Relaxed structures from a DFT study of these cases:
- HfCl4 adsorbed on a full inhibitor layer of (dimethylamino)dimethyl(octyl)silane (bound by SiMe2(nOct)(NMe2) → SiC12H28N* + ½ H2; 1.9 per nm²) on bare Ru(0001)
- the reaction HfCl4 → HfCl4* (between the inhibitors) at a full inhibitor layer of (dimethylamino)dimethyl(octyl)silane (bound by SiMe2(nOct)(NMe2) → SiC12H28N* + ½ H2; 1.9 per nm²) on bare Ru(0001)
- the reaction [C12H28NSi]* + HfCl4 → Cl* + [C12H28NSi]HfCl3* at a full inhibitor layer of (dimethylamino)dimethyl(octyl)silane (bound by SiMe2(nOct)(NMe2) → SiC12H28N* + ½ H2; 1.9 per nm²) on bare Ru(0001)
- HfCl4 adsorbed on a full inhibitor layer of (dimethylamino)dimethyl(octyl)silane (bound by SiMe2(nOct)(NMe2) → SiC12H28N* + ½ H2; 1.9 per nm²), less one molecule per cell, on bare Ru(0001)
- the reaction HfCl4 → HfCl3* + Cl* at a full inhibitor layer of (dimethylamino)dimethyl(octyl)silane (bound by SiMe2(nOct)(NMe2) → SiC12H28N* + ½ H2; 1.9 per nm²), less one molecule per cell, on bare Ru(0001)
- the reaction HfCl4 → HfCl4* (between the inhibitors) at a full inhibitor layer of (dimethylamino)dimethyl(octyl)silane (bound by SiMe2(nOct)(NMe2) → SiC12H28N* + ½ H2; 1.9 per nm²), less one molecule per cell, on bare Ru(0001)
- the reaction [C12H28NSi]* + HfCl4 → Cl* + [C12H28NSi]HfCl3* at a full inhibitor layer of (dimethylamino)dimethyl(octyl)silane (bound by SiMe2(nOct)(NMe2) → SiC12H28N* + ½ H2; 1.9 per nm²), less one molecule per cell, on bare Ru(0001)

They can include metastable forms and reference structures, such as a clean host or a free molecule. Learned potentials proposed many of the starting structures, and made any amorphous part.

A slab (C36H84N3Ru100Si3), relaxed in r2SCAN+rVV10 with the first 50 atoms held:
226
Lattice="13.485 0 0 -6.7425 11.6784 0 0 0 30" pbc="T T F"
Ru 0 1.557 6
Ru 2.697 1.557 6
Ru 5.394 1.557 6
Ru 8.091 1.557 6
Ru 10.788 1.557 6
Ru -1.349 3.893 6
Ru 1.348 3.893 6
Ru 4.045 3.893 6
Ru 6.742 3.893 6
Ru 9.439 3.893 6
Ru -2.697 6.229 6
Ru 0 6.229 6
Ru 2.697 6.229 6
Ru 5.394 6.229 6
Ru 8.091 6.229 6
Ru -4.046 8.564 6
Ru -1.349 8.564 6
Ru 1.348 8.564 6
Ru 4.045 8.564 6
Ru 6.742 8.564 6
Ru -5.394 10.9 6
Ru -2.697 10.9 6
Ru 0 10.9 6
Ru 2.697 10.9 6
Ru 5.394 10.9 6
Ru 1.348 0.779 8.126
Ru 4.045 0.779 8.126
Ru 6.742 0.779 8.126
Ru 9.439 0.779 8.126
Ru 12.136 0.779 8.126
Ru 0 3.114 8.126
Ru 2.697 3.114 8.126
Ru 5.394 3.114 8.126
Ru 8.091 3.114 8.126
Ru 10.788 3.114 8.126
Ru -1.349 5.45 8.126
Ru 1.348 5.45 8.126
Ru 4.045 5.45 8.126
Ru 6.742 5.45 8.126
Ru 9.439 5.45 8.126
Ru -2.697 7.786 8.126
Ru 0 7.786 8.126
Ru 2.697 7.786 8.126
Ru 5.394 7.786 8.126
Ru 8.091 7.786 8.126
Ru -4.046 10.121 8.126
Ru -1.349 10.121 8.126
Ru 1.348 10.121 8.126
Ru 4.045 10.121 8.126
Ru 6.742 10.121 8.126
Ru 5.405 1.559 10.221
Ru 10.789 1.558 10.245
Ru 1.337 3.884 10.247
Ru -0.011 6.21 10.236
Ru 2.696 6.227 10.228
Ru 8.083 6.222 10.243
Ru 1.359 8.568 10.227
Ru 4.059 8.551 10.206
Ru 6.734 8.557 10.247
Ru -5.398 10.904 10.245
Ru 5.387 10.893 10.234
Ru -0.007 1.567 10.291
Ru 2.711 1.559 10.261
Ru 8.089 1.561 10.268
Ru -1.337 3.893 10.259
Ru 4.036 3.898 10.257
Ru 6.739 3.897 10.254
Ru 9.432 3.89 10.259
Ru -2.702 6.231 10.256
Ru 5.394 6.244 10.272
Ru -4.049 8.556 10.259
Ru -1.363 8.58 10.265
Ru -2.68 10.906 10.252
Ru -0.015 10.9 10.266
Ru 2.693 10.888 10.253
Ru 12.119 0.705 12.313
Ru 1.362 0.773 12.299
Ru 4.006 0.78 12.326
Ru 6.743 0.786 12.304
Ru 9.408 0.768 12.295
Ru 2.716 3.139 12.296
Ru 5.369 3.135 12.287
Ru 8.078 3.133 12.309
Ru 10.755 3.127 12.292
Ru 4.08 5.426 12.299
Ru 6.728 5.427 12.303
Ru -1.408 5.452 12.295
Ru 9.434 5.45 12.3
Ru -2.72 7.749 12.296
Ru 0.015 7.781 12.293
Ru 2.651 7.758 12.307
Ru 8.097 7.764 12.296
Ru -4.064 10.094 12.265
Ru 4.019 10.134 12.303
Ru 6.794 10.117 12.259
Ru 1.337 10.153 12.291
Ru -0.027 3.08 12.422
Ru 5.387 7.833 12.396
Ru -1.363 10.119 12.417
Ru 1.288 5.462 12.473
C 1.494 7.026 13.803
H 0.427 7.467 14.061
C 4.392 11.151 14.137
H 12.028 0.158 14.262
C 3.251 0.548 14.31
H 6.761 0.93 14.546
H -4.369 11.571 14.484
H 10.266 0.018 14.555
H -2.088 4.202 14.646
H 7.517 7.449 14.634
H 3.002 1.533 14.716
H 11.231 2.429 14.697
N -0.257 3.123 14.664
Si 0.758 4.662 14.653
H -2.142 8.047 14.699
N 5.548 8.232 14.736
H 1.902 7.006 14.818
H 7.433 9.223 14.755
N -1.494 10.064 14.764
H 7.47 3.338 14.886
H -3.446 9.232 14.891
H 3.137 4.953 14.989
H 5.546 6.147 15.042
H 0.573 10.462 14.971
H 5.654 2.168 15.07
C -1.661 3.285 15.062
H 2.778 3.288 15.115
H 3.951 6.903 15.112
C 6.979 8.291 15.104
H 1.291 1.778 15.178
H 9.169 3.561 15.153
H 0.108 8.775 15.226
H 2.37 8.901 15.214
C -2.421 8.993 15.187
Si 4.678 9.737 15.34
H -0.336 1.15 15.402
C 6.074 1.201 15.38
C 4.995 7.026 15.39
C -0.188 9.806 15.399
Si -2.093 11.663 15.361
C 0.289 2.04 15.487
C 2.432 4.266 15.472
H -1.134 6.105 15.55
H 8.824 1.297 15.669
C 8.231 3.359 15.68
C -0.197 5.697 15.938
H 7.559 5.369 16.04
C 3.008 9.263 16.016
H -1.764 3.319 16.157
H 7.114 8.208 16.192
C 8.295 1.986 16.343
H 0.4 6.531 16.314
H -2.384 8.841 16.275
H 2.546 10.163 16.431
H 0.303 2.343 16.543
H 5.083 7.092 16.484
H -0.232 9.958 16.488
H 6.634 10.813 16.476
C 6.925 1.368 16.646
C 7.952 4.527 16.624
H 9.951 5.302 16.621
H 4.763 4.406 16.703
H 11.244 0.556 16.807
H -0.438 5.065 16.799
H 3.056 8.512 16.81
C 5.671 10.408 16.811
C 2.628 4.364 16.982
H 7.086 0.402 17.138
C -2.693 11.408 17.131
H 4.135 2.863 17.225
H -3.602 10.802 17.164
H 8.89 2.035 17.264
H 7.168 4.26 17.345
H 2.437 5.396 17.298
H 6.379 1.984 17.37
C 4.041 3.942 17.388
C 9.2 4.998 17.363
H 1.899 3.749 17.523
H 5.913 9.603 17.518
C 4.868 11.496 17.533
H 3.804 0.704 17.562
H 8.496 6.986 17.762
H -1.953 10.944 17.79
H 9.645 4.163 17.921
H 3.969 11.048 17.973
H -0.26 1.074 18.205
C 8.951 6.157 18.318
H -2.512 6.935 18.257
H 5.595 6.034 18.39
H 10.936 2.176 18.543
C 12.354 0.568 18.633
H 3.886 6.369 18.599
C 4.419 4.296 18.826
H -1.113 4.092 18.88
C 4.718 5.781 19.001
C -3.257 6.634 18.999
H 4.148 8.57 19.046
H 5.3 3.72 19.132
H 8.215 5.857 19.074
H 0.336 3.146 19.17
H 0.16 6.263 19.23
C 11.429 1.572 19.317
H 6.002 11.537 19.373
H 3.61 3.996 19.505
H 1.657 5.39 19.547
H -2.813 5.834 19.598
C -0.53 3.597 19.669
H -3.438 7.484 19.659
H 10.628 1.015 19.816
C 0.746 5.772 20.012
H 6.326 7.825 20.01
C 4.338 8.651 20.118
C -1.393 2.518 20.315
H 4.64 9.681 20.317
C 4.985 6.198 20.44
C 5.403 7.662 20.58
H 3.39 8.474 20.635
C -0.051 4.649 20.663
H 1.037 6.532 20.741
H 11.309 3.013 20.901
H 5.77 5.557 20.858
H -0.794 1.944 21.032
H 4.086 6.017 21.043
H -0.922 5.069 21.178
H 0.554 4.165 21.439
H 5.652 7.863 21.627

A slab (C36Cl4H84HfN3Ru100Si3), relaxed in r2SCAN+rVV10 with the first 50 atoms held:
231
Lattice="13.485 0 0 -6.7425 11.6784 0 0 0 30" pbc="T T F"
Ru 0 1.557 6
Ru 2.697 1.557 6
Ru 5.394 1.557 6
Ru 8.091 1.557 6
Ru 10.788 1.557 6
Ru -1.349 3.893 6
Ru 1.348 3.893 6
Ru 4.045 3.893 6
Ru 6.742 3.893 6
Ru 9.439 3.893 6
Ru -2.697 6.229 6
Ru 0 6.229 6
Ru 2.697 6.229 6
Ru 5.394 6.229 6
Ru 8.091 6.229 6
Ru -4.046 8.564 6
Ru -1.349 8.564 6
Ru 1.348 8.564 6
Ru 4.045 8.564 6
Ru 6.742 8.564 6
Ru -5.394 10.9 6
Ru -2.697 10.9 6
Ru 0 10.9 6
Ru 2.697 10.9 6
Ru 5.394 10.9 6
Ru 1.348 0.779 8.126
Ru 4.045 0.779 8.126
Ru 6.742 0.779 8.126
Ru 9.439 0.779 8.126
Ru 12.136 0.779 8.126
Ru 0 3.114 8.126
Ru 2.697 3.114 8.126
Ru 5.394 3.114 8.126
Ru 8.091 3.114 8.126
Ru 10.788 3.114 8.126
Ru -1.349 5.45 8.126
Ru 1.348 5.45 8.126
Ru 4.045 5.45 8.126
Ru 6.742 5.45 8.126
Ru 9.439 5.45 8.126
Ru -2.697 7.786 8.126
Ru 0 7.786 8.126
Ru 2.697 7.786 8.126
Ru 5.394 7.786 8.126
Ru 8.091 7.786 8.126
Ru -4.046 10.121 8.126
Ru -1.349 10.121 8.126
Ru 1.348 10.121 8.126
Ru 4.045 10.121 8.126
Ru 6.742 10.121 8.126
Ru 5.381 1.547 10.238
Ru 2.692 1.555 10.235
Ru 10.779 1.552 10.247
Ru -1.343 3.9 10.213
Ru 6.742 3.899 10.226
Ru 2.695 6.241 10.195
Ru -4.039 8.563 10.246
Ru 1.35 8.561 10.236
Ru -5.377 10.902 10.245
Ru 5.386 10.892 10.215
Ru -0.011 1.565 10.261
Ru 8.104 1.558 10.282
Ru 1.35 3.902 10.259
Ru 4.029 3.89 10.25
Ru 9.437 3.886 10.268
Ru -2.694 6.22 10.269
Ru 0.02 6.221 10.26
Ru 5.406 6.237 10.277
Ru 8.096 6.223 10.272
Ru -1.352 8.568 10.251
Ru 4.054 8.555 10.265
Ru 6.748 8.563 10.259
Ru -2.694 10.894 10.256
Ru -0.008 10.9 10.258
Ru 2.695 10.891 10.259
Ru 1.394 0.771 12.274
Ru 6.694 0.784 12.292
Ru 12.114 0.761 12.284
Ru 2.721 3.086 12.285
Ru 5.352 3.13 12.261
Ru 10.826 3.106 12.294
Ru -1.324 5.441 12.283
Ru 6.729 5.425 12.291
Ru 4.058 5.45 12.3
Ru -2.661 7.767 12.28
Ru 0.004 7.765 12.267
Ru 2.692 7.835 12.342
Ru 8.102 7.804 12.299
Ru -4.058 10.14 12.277
Ru 1.389 10.083 12.277
Ru 4.065 10.104 12.344
Ru 6.749 10.155 12.277
Ru 4.079 0.768 12.384
Ru 9.427 0.777 12.38
Ru -0.008 3.082 12.398
Ru 8.041 3.111 12.351
Ru 9.475 5.468 12.365
Ru 5.443 7.791 12.389
Ru -1.351 10.065 12.365
Ru 1.348 5.416 12.488
C 2.684 6.365 13.731
H 3.673 5.722 14.008
C 5.323 10.676 14.017
H 6.484 10.596 14.093
H 6.399 0.919 14.235
C 5.253 0.982 14.215
H 11.891 0.033 14.391
H 7.732 7.153 14.37
H -1.915 7.753 14.468
H 0.32 8.492 14.495
H 7.691 8.949 14.55
H 1.81 1.704 14.621
H 5.069 1.976 14.649
N 0.095 2.939 14.63
Hf 9.604 3.188 14.642
Cl 7.164 3.672 14.613
Si 1.051 4.525 14.671
N -1.355 9.774 14.654
H 0.266 0.845 14.797
Cl 9.803 5.672 14.82
H 2.492 6.707 14.755
N 5.821 7.945 14.807
H -3.273 8.873 14.791
H 0.719 10.197 14.805
Cl 9.265 0.729 14.886
C 7.288 8.005 14.928
C -2.232 8.652 15.027
C 0.013 9.395 15.045
C 0.815 1.746 15.079
H -1.685 3.914 15.128
H 2.657 8.834 15.08
H -4.345 11.032 15.068
H 11.731 2.091 15.154
H -0.972 5.931 15.16
H 5.804 5.863 15.173
H 3.488 4.272 15.32
C -1.154 2.989 15.377
Si 5.025 9.461 15.404
Si -1.884 11.331 15.442
C 5.401 6.778 15.609
C -0.051 5.685 15.691
H 4.321 6.703 15.65
C 2.534 4.137 15.841
H 0.484 6.626 15.845
C 3.272 9.148 15.925
C -3.681 11.194 15.924
H 7.625 7.873 15.965
H 2.528 3.082 16.131
H -2.146 8.396 16.093
H 0.087 9.166 16.116
H 0.929 1.739 16.172
H 2.861 10.082 16.316
H 2.763 0.448 16.409
H -0.99 3.001 16.458
H 5.783 6.865 16.636
H 12.232 0.448 16.721
H -0.322 5.294 16.676
H 3.223 8.404 16.723
H 7.048 10.134 16.65
H -3.826 10.391 16.652
H 2.512 6.041 16.867
C 5.989 10.032 16.921
H 0.145 11.324 16.88
H 6.247 2.536 17.087
Cl 9.777 3.207 17.104
C 2.52 4.976 17.122
C -0.933 11.354 17.071
H -1.176 10.377 17.515
C 5.515 11.365 17.51
H 4.632 4.903 17.555
H 1.586 4.804 17.672
H 5.954 9.252 17.696
H 7.511 1.579 17.806
H 4.481 11.289 17.867
C 6.498 1.956 17.982
C 5.54 0.775 18.113
H 4.503 1.133 18.067
H -0.377 2.276 18.149
C 3.682 4.687 18.061
H 0.717 0.091 18.345
H 3.697 3.613 18.275
H 4.335 7.315 18.538
C 13.149 0.193 18.644
H 2.586 7.216 18.647
H 1.907 9.308 18.69
H 7.09 3.78 18.95
C -0.619 1.642 19.011
H 5.654 0.335 19.109
H 11.792 1.781 19.177
C 6.51 2.884 19.198
C 3.51 6.979 19.182
H 5.488 3.22 19.396
C 3.601 5.469 19.373
H 6.28 11.227 19.524
H 8.845 1.391 19.596
H 0.207 4.219 19.592
H 4.217 9.631 19.631
H 1.994 10.797 19.621
C 2.063 9.71 19.694
H 2.724 5.131 19.939
H 4.475 5.234 19.992
H 1.231 2.013 20.055
C 0.155 2.162 20.213
H 9.112 2.946 20.339
C 3.405 9.28 20.281
H 1.236 9.365 20.321
C 8.572 1.999 20.467
C 7.072 2.269 20.481
C -0.123 3.638 20.465
H -1.207 3.796 20.529
C 3.544 7.771 20.482
H 6.544 1.336 20.712
H 10.884 0.492 20.937
H 0.626 6.248 21.025
H 4.482 7.56 21.007
H -0.108 1.578 21.102
H 2.74 7.419 21.14
H 3.549 9.782 21.242
H 6.85 2.943 21.317
C 9.041 1.304 21.74
H 11.074 2.048 21.74
H 1.621 4.014 21.667
C 0.541 4.196 21.716
H 8.528 0.339 21.83
C 10.546 1.092 21.786
C 0.274 5.685 21.894
H -0.796 5.879 21.995
H 8.726 1.894 22.608
H 0.181 3.646 22.592
H 10.857 0.582 22.7
H 0.773 6.087 22.777

A slab (C36Cl4H84HfN3Ru100Si3), relaxed in r2SCAN+rVV10 with the first 50 atoms held:
231
Lattice="13.485 0 0 -6.7425 11.6784 0 0 0 30" pbc="T T F"
Ru 0 1.557 6
Ru 2.697 1.557 6
Ru 5.394 1.557 6
Ru 8.091 1.557 6
Ru 10.788 1.557 6
Ru -1.349 3.893 6
Ru 1.348 3.893 6
Ru 4.045 3.893 6
Ru 6.742 3.893 6
Ru 9.439 3.893 6
Ru -2.697 6.229 6
Ru 0 6.229 6
Ru 2.697 6.229 6
Ru 5.394 6.229 6
Ru 8.091 6.229 6
Ru -4.046 8.564 6
Ru -1.349 8.564 6
Ru 1.348 8.564 6
Ru 4.045 8.564 6
Ru 6.742 8.564 6
Ru -5.394 10.9 6
Ru -2.697 10.9 6
Ru 0 10.9 6
Ru 2.697 10.9 6
Ru 5.394 10.9 6
Ru 1.348 0.779 8.126
Ru 4.045 0.779 8.126
Ru 6.742 0.779 8.126
Ru 9.439 0.779 8.126
Ru 12.136 0.779 8.126
Ru 0 3.114 8.126
Ru 2.697 3.114 8.126
Ru 5.394 3.114 8.126
Ru 8.091 3.114 8.126
Ru 10.788 3.114 8.126
Ru -1.349 5.45 8.126
Ru 1.348 5.45 8.126
Ru 4.045 5.45 8.126
Ru 6.742 5.45 8.126
Ru 9.439 5.45 8.126
Ru -2.697 7.786 8.126
Ru 0 7.786 8.126
Ru 2.697 7.786 8.126
Ru 5.394 7.786 8.126
Ru 8.091 7.786 8.126
Ru -4.046 10.121 8.126
Ru -1.349 10.121 8.126
Ru 1.348 10.121 8.126
Ru 4.045 10.121 8.126
Ru 6.742 10.121 8.126
Ru 2.705 1.545 10.242
Ru 5.398 1.552 10.247
Ru 10.785 1.555 10.238
Ru 4.036 3.894 10.245
Ru 6.735 3.888 10.243
Ru 2.699 6.217 10.194
Ru 8.093 6.228 10.24
Ru -4.046 8.565 10.245
Ru -1.352 8.572 10.25
Ru 1.34 8.565 10.235
Ru 6.741 8.562 10.235
Ru -0.004 1.565 10.264
Ru 8.096 1.554 10.271
Ru -1.345 3.9 10.253
Ru 1.346 3.906 10.275
Ru 9.445 3.891 10.255
Ru -2.702 6.234 10.268
Ru 0.008 6.221 10.275
Ru 5.385 6.23 10.259
Ru 4.048 8.577 10.264
Ru -5.393 10.905 10.253
Ru -2.684 10.903 10.255
Ru -0.005 10.903 10.272
Ru 2.711 10.893 10.253
Ru 5.387 10.899 10.251
Ru 1.332 0.764 12.282
Ru 6.765 0.776 12.32
Ru 9.447 0.779 12.292
Ru 12.139 0.757 12.284
Ru 2.711 3.089 12.285
Ru 5.352 3.141 12.286
Ru 8.107 3.115 12.309
Ru 10.781 3.072 12.281
Ru 6.728 5.448 12.319
Ru 9.411 5.464 12.306
Ru -2.716 7.794 12.277
Ru -0.02 7.809 12.285
Ru 2.691 7.794 12.304
Ru 5.433 7.798 12.282
Ru 8.086 7.82 12.287
Ru -4.083 10.109 12.277
Ru 1.365 10.123 12.278
Ru 6.766 10.126 12.295
Ru 4.03 0.793 12.356
Ru -0.016 3.083 12.375
Ru 4.113 5.405 12.352
Ru -1.372 5.493 12.355
Ru -1.343 10.098 12.393
Ru 4.085 10.112 12.41
Ru 1.311 5.432 12.49
C 2.791 6.19 13.671
H 2.638 7.381 14.009
H 7.245 1.214 14.288
Cl 8.107 4.704 14.32
H -2.329 5.766 14.331
C 3.855 0.859 14.497
Si 0.199 4.927 14.526
H 6.992 8.396 14.499
N -0.107 3.119 14.591
H -2.599 8.245 14.639
C 3.951 10.173 14.596
H 11.265 3.172 14.678
H 3.064 5.835 14.664
H 4.692 7.493 14.714
H -0.138 8.277 14.737
H 2.981 9.674 14.741
N -1.382 9.985 14.687
H 3.753 11.254 14.739
H 2.891 0.442 14.811
H 3.882 1.906 14.83
H 0.933 1.317 14.885
H 11.988 1.57 14.881
H 1.946 2.767 14.853
H -3.481 9.759 14.876
H 0.714 9.818 14.86
C -1.487 5.658 15.047
C -1.374 2.632 15.124
C -2.562 9.224 15.139
C 0.989 2.368 15.195
C -0.184 9.285 15.175
C 6.818 0.976 15.294
Si -1.516 11.675 15.342
H -1.3 6.655 15.446
H 6.47 1.964 15.633
H 9.335 2.058 15.553
H 5.567 6.257 15.622
C 7.144 8.299 15.605
H 1.756 11.368 15.63
C 4.999 7.183 15.721
H 7.687 7.345 15.731
H -1.884 5.038 15.857
H 1.536 6.389 15.933
H 7.76 9.143 15.921
H 6.809 11.295 15.861
H 2.156 4.763 16.064
C 1.226 5.345 16.085
C 7.985 0.495 16.157
H -1.423 2.761 16.217
H -2.533 9.052 16.224
Si 4.836 9.853 16.171
H 0.948 2.424 16.293
H 4.117 7.015 16.34
N 5.836 8.27 16.318
H -0.189 9.188 16.273
C 8.998 1.588 16.487
H 12.281 0.416 16.748
C 6.086 11.148 16.672
H 9.882 1.122 16.942
H 7.646 3.196 16.91
H 7.613 0.064 17.096
H 9.956 4.138 17.071
H 2.808 8.878 17.217
C -1.882 11.482 17.188
C 8.44 2.65 17.425
H -2.902 11.131 17.369
C 0.619 5.262 17.482
H -0.226 5.954 17.55
C 3.563 9.607 17.528
H 1.684 0.576 17.631
H 4.954 0.787 17.66
H 0.21 4.265 17.686
H 3.034 10.553 17.677
H -1.204 10.807 17.718
C 9.473 3.651 17.928
H 7.433 9.989 17.936
C 6.79 10.9 17.999
H 2.299 6.422 18.146
Cl 6.306 5.395 18.181
Hf 6.815 7.641 18.156
H 7.971 2.157 18.289
H 11.204 2.4 18.258
C 0.976 0.35 18.438
Cl -4.35 7.72 18.388
H 8.956 4.447 18.47
C 1.669 5.613 18.543
H 3.955 9.297 18.499
H 0.36 1.249 18.567
H 2.337 4.755 18.677
C 10.54 3.05 18.839
H -1.812 4.875 18.824
H 6.061 10.716 18.793
H -0.518 7.325 19.262
H 1.044 8.125 19.258
H 3.245 1.536 19.414
H -1.862 9.134 19.491
H -4.347 10.852 19.525
H 10.06 2.403 19.586
C -2.112 4.114 19.552
C 1.741 0.033 19.715
C 0.416 7.423 19.825
H -1.183 3.662 19.918
C 1.123 6.072 19.892
H 1.171 2.831 19.964
C 2.585 1.201 20.222
Cl 5.907 8.303 20.183
H 0.443 5.319 20.304
H 9.716 5.248 20.394
C -1.862 9.477 20.527
H -2.255 10.495 20.529
H -5.702 11.387 20.493
H 1.957 6.147 20.601
H 0.205 10.079 20.574
C 10.65 4.782 20.714
C 1.79 2.393 20.757
H 3.241 0.842 21.023
H 2.497 3.18 21.044
H -2.56 8.844 21.081
C -0.469 9.426 21.142
H -2.22 5.566 21.164
C 0.131 8.023 21.196
H 10.411 4.056 21.496
H 0.091 1.404 21.654
H -0.541 7.359 21.755
H 1.068 8.055 21.764
C 0.915 2.056 21.962
H -0.293 3.863 21.979
H -0.509 9.838 22.155
H 1.509 1.476 22.677
C 0.348 3.29 22.652
H 1.15 3.955 22.984
H -0.248 3.021 23.526

A slab (C36Cl4H84HfN3Ru100Si3), relaxed in r2SCAN+rVV10 with the first 50 atoms held:
231
Lattice="13.485 0 0 -6.7425 11.6784 0 0 0 30" pbc="T T F"
Ru 0 1.557 6
Ru 2.697 1.557 6
Ru 5.394 1.557 6
Ru 8.091 1.557 6
Ru 10.788 1.557 6
Ru -1.349 3.893 6
Ru 1.348 3.893 6
Ru 4.045 3.893 6
Ru 6.742 3.893 6
Ru 9.439 3.893 6
Ru -2.697 6.229 6
Ru 0 6.229 6
Ru 2.697 6.229 6
Ru 5.394 6.229 6
Ru 8.091 6.229 6
Ru -4.046 8.564 6
Ru -1.349 8.564 6
Ru 1.348 8.564 6
Ru 4.045 8.564 6
Ru 6.742 8.564 6
Ru -5.394 10.9 6
Ru -2.697 10.9 6
Ru 0 10.9 6
Ru 2.697 10.9 6
Ru 5.394 10.9 6
Ru 1.348 0.779 8.126
Ru 4.045 0.779 8.126
Ru 6.742 0.779 8.126
Ru 9.439 0.779 8.126
Ru 12.136 0.779 8.126
Ru 0 3.114 8.126
Ru 2.697 3.114 8.126
Ru 5.394 3.114 8.126
Ru 8.091 3.114 8.126
Ru 10.788 3.114 8.126
Ru -1.349 5.45 8.126
Ru 1.348 5.45 8.126
Ru 4.045 5.45 8.126
Ru 6.742 5.45 8.126
Ru 9.439 5.45 8.126
Ru -2.697 7.786 8.126
Ru 0 7.786 8.126
Ru 2.697 7.786 8.126
Ru 5.394 7.786 8.126
Ru 8.091 7.786 8.126
Ru -4.046 10.121 8.126
Ru -1.349 10.121 8.126
Ru 1.348 10.121 8.126
Ru 4.045 10.121 8.126
Ru 6.742 10.121 8.126
Ru 2.697 1.548 10.245
Ru 4.046 3.885 10.243
Ru 6.737 3.885 10.236
Ru 9.45 3.887 10.249
Ru 2.69 6.235 10.194
Ru 8.089 6.23 10.245
Ru -4.044 8.565 10.24
Ru -1.351 8.574 10.248
Ru 1.346 8.555 10.245
Ru 4.042 8.562 10.245
Ru 6.746 8.562 10.236
Ru 2.701 10.891 10.247
Ru 5.381 10.89 10.236
Ru -0.008 1.559 10.27
Ru 5.396 1.553 10.254
Ru 8.098 1.554 10.267
Ru 10.787 1.551 10.253
Ru -1.342 3.9 10.254
Ru 1.343 3.91 10.268
Ru -2.699 6.234 10.266
Ru 0.009 6.223 10.288
Ru 5.394 6.225 10.265
Ru -5.384 10.906 10.251
Ru -2.682 10.9 10.255
Ru -0.003 10.904 10.269
Ru 1.353 0.781 12.278
Ru 6.758 0.783 12.324
Ru 9.455 0.773 12.29
Ru 12.116 0.764 12.299
Ru 2.707 3.088 12.28
Ru 5.368 3.123 12.276
Ru 8.124 3.111 12.3
Ru 10.787 3.072 12.281
Ru 4.068 5.425 12.325
Ru 6.747 5.445 12.305
Ru 9.406 5.463 12.295
Ru -2.715 7.803 12.274
Ru -0.011 7.815 12.289
Ru 5.431 7.773 12.276
Ru 8.096 7.811 12.281
Ru -4.069 10.11 12.274
Ru 1.41 10.098 12.289
Ru 6.743 10.118 12.315
Ru 4.023 0.791 12.353
Ru -0.008 3.09 12.39
Ru -1.379 5.492 12.368
Ru 2.711 7.855 12.354
Ru -1.336 10.1 12.382
Ru 4.087 10.091 12.42
Ru 1.315 5.454 12.49
C 2.74 6.303 13.68
H 3.677 5.51 14.01
H 7.203 1.473 14.107
H -2.394 5.809 14.183
H 6.51 10.344 14.21
C 5.359 10.463 14.194
Cl 8.102 4.725 14.323
H 5.256 11.548 14.434
C 3.889 0.888 14.501
Si 0.167 4.998 14.508
H 5.344 6.988 14.461
N -0.033 3.183 14.634
H 7.455 8.241 14.605
H 2.609 6.68 14.694
H -2.608 8.312 14.653
H -0.126 8.301 14.729
N -1.354 10.022 14.663
H 2.941 0.461 14.843
H 3.91 1.937 14.83
H 2.051 2.948 14.785
H 11.35 3.04 14.794
C -1.578 5.663 14.935
H -3.458 9.849 14.852
H 0.737 9.834 14.86
H 1.114 1.454 14.958
C 6.875 1.061 15.107
C -2.552 9.3 15.131
H 1.974 11.655 15.092
H 12.238 1.577 15.215
C 1.136 2.522 15.206
H 2.789 8.753 15.186
C -0.17 9.311 15.166
Si 5.313 0.05 15.276
C -1.233 2.667 15.287
H 9.318 2.358 15.432
H -1.428 6.646 15.384
H 6.513 1.996 15.565
C 5.411 6.92 15.581
H -2.031 5.004 15.68
H 6.068 6.049 15.741
C 7.418 8.226 15.712
C 8.151 0.594 15.805
Si 4.964 9.693 15.848
H 1.212 6.62 15.998
H 4.4 6.734 15.96
H 7.967 7.331 16.035
H 2.087 5.109 16.099
C 1.075 5.535 16.104
C 3.218 9.125 16.121
H 7.9 9.117 16.107
N 5.995 8.157 16.16
H -2.529 9.156 16.221
C 9.038 1.734 16.29
H 1.166 2.638 16.299
H -0.191 9.215 16.262
H -1.266 2.947 16.352
H 2.632 9.992 16.434
H -6.078 11.409 16.448
H 9.966 1.304 16.68
H 1.164 11.631 16.662
H 7.623 3.234 16.896
H 3.11 8.373 16.908
H 11.674 0.134 16.955
C 5.451 10.881 17.22
C -1.621 11.576 17.151
C 8.383 2.601 17.361
H 9.993 4.038 17.41
H -2.555 11.092 17.435
C 6.936 11.189 17.416
H 2.397 1.018 17.49
C 0.44 5.288 17.47
H -0.559 5.738 17.519
H 5.101 0.906 17.577
H 0.296 4.214 17.644
H -0.804 11.038 17.639
H 7.454 10.303 17.81
H -0.032 1.574 18
H 7.853 1.96 18.079
C 9.368 3.482 18.124
Hf 6.055 7.105 18.057
H 5.002 10.565 18.168
Cl 5.584 4.832 18.281
C 0.474 0.67 18.367
H 1.453 6.933 18.417
C 1.971 0.925 18.496
H 10.793 1.913 18.52
H 2.306 5.406 18.53
C 1.307 5.858 18.592
H 8.81 4.233 18.692
H 1.969 3.054 18.781
H 2.445 0.039 18.935
Cl 8.126 7.472 19.017
C 10.26 2.691 19.077
H -1.572 4.058 19.098
H 0.03 0.451 19.345
C 2.351 2.166 19.299
H 3.443 2.263 19.299
Cl 4.506 8.11 19.434
H 9.624 2.165 19.801
C 11.283 3.538 19.826
C 0.746 5.64 19.988
H 0.514 4.578 20.123
H -0.209 6.172 20.088
H 10.093 5.313 20.252
H -1.534 2.875 20.387
C 1.854 2.18 20.743
H 0.758 2.208 20.761
C 10.667 4.552 20.783
H 2.651 5.548 20.974
H 1.932 7.144 20.962
C 1.698 6.082 21.09
H 1.946 0.068 21.179
H 2.183 3.112 21.217
H -2.048 5.065 21.362
H 3.428 0.939 21.52
H 9.993 4.06 21.489
C 2.335 1.007 21.587
H 0.787 4.797 22.546
C 1.145 5.832 22.488
H 0.266 6.468 22.648
H 3.254 7.754 22.766
C 1.912 1.139 23.044
H 0.823 1.188 23.129
H 2.316 2.053 23.486
H 2.996 5.379 23.482
H 2.255 0.296 23.645
C 2.156 6.072 23.607
C 2.682 7.502 23.661
H 1.86 8.217 23.741
H 3.337 7.65 24.521
H 1.693 5.82 24.566
